DFT results

## amorphous 2:3:1 indium-gallium-zinc oxide, O atom (bonded to 2 In and 2 Ga at 1.89 to 2.52 Å), no defects, quench #8
DFT (r2SCAN) results
remark: such values missed their lab check; a learned potential made the glass
quadrupole coupling C_Q of ¹⁷O: 3.54 MHz
field-gradient asymmetry η: 0.57

## transition state 3 of the Si(OSiH₃)F₂-OSiH₃ + HF₂⁻ reaction in water (Si–O scission pathway, cluster model of SiO₂), 2 further explicit waters, etchant at 1 mol/L, associative path; at this point: H transfer
B3LYP-D4/C-PCM results
Si-O distance (bond to the leaving group): 1.824 Å
magnitude of the imaginary frequency: 287 cm-1

## indium zinc oxide (amorphous, 1 In per 3 Zn), O atom (of a hydroxyl; neighbours Zn at 2.07 Å (which has 4 O), In at 2.22 Å (6 O), In at 2.35 Å (6 O); H at 0.974 Å; 0.97 Å from the defect) at interstitial H (charge +1; as a hydroxyl; nearest metals Zn at 2.4 Å, In at 2.5 Å, Zn at 2.5 Å, In at 2.6 Å and Zn at 3.0 Å)
LAK on r2SCAN geometries results
remark: such values missed their lab check; a learned potential made the glass
quadrupole coupling C_Q of ¹⁷O: -6.01 MHz
field-gradient asymmetry η: 0.36

## Al₀.₆₇Sc₀.₃₃N:Ca,Ti (2.08 and 2.08 cat%, respectively), layered hexagonal structure with the layers fixed flat, zero external stress, random alloy modelled by one Al₃₀Sc₁₆TiCaN₄₈ SQS
r2SCAN+rVV10 results
mean Bader charge of Al: 2.51 e
mean Bader charge of Sc: 1.88 e
mean Bader charge of Ca: 1.38 e
mean Bader charge of Ti: 2.07 e
mean Bader charge of N: -2.27 e

## α-Al2O3 (R-3c), Bi on Al's site, charge +1, spin 1/2, about C3 symmetry, nucleus: Al with 6 O at 1.84 to 1.98 Å, 3.23 Å from the atom with the most spin, mean of 3 alike
PBEsol on HSE06 geometries results
quadrupole coupling eQVzz/h of ²⁷Al: 3.12 MHz
net spin on the atom (in its Voronoi cell): 0.000 electrons

## Langmuir–Hinshelwood step WO₂Cl₂* + AlH₂* → AlH₂Cl* + WO₂Cl* on W(110)
harmonic transition-state theory on optB88-vdW//rev-vdW-DF2 results
remark: the same calculation in rev-vdW-DF2 missed its lab check on barriers; a pose with a barely broken bond is lower; an earlier saddle may be higher
log10 of the forward rate constant in s⁻¹ (200 °C, per site at unit coverages): 10.3
log10 of the forward rate constant in s⁻¹ (300 °C, per site at unit coverages): 10.5
log10 of the forward rate constant in s⁻¹ (400 °C, per site at unit coverages): 10.7

## bare hexagonal La2O3(0001), ligand transfer O* + SOCl2 → O-SOCl* + Cl*, which hands Cl to a top La atom (originally bonded to 6 O), 1.20 nm² cell
r2SCAN+rVV10 results
Bader charge of the reacting La atom at the transition state: 2.09 e
Bader charge of the reacting O atom at the transition state: -1.24 e
Bader charge of the reacting S atom at the transition state: 1.86 e
Bader charge of the reacting Cl atom at the transition state: -0.45 e

## a regular Si-O bond near the interface of SiO2 on Si0.5Ge0.5(001) strained to Si, 0.6 Å into the Si0.5Ge0.5 from interface 1, total charge 0, reaction: Si-O + NH3 → Si-NH2 + H-O
r2SCAN+rVV10 results
remark: one path at one site in one model; the bonds that change differ from those named; not checked against measurements
reaction energy (final less initial state): 1.51 eV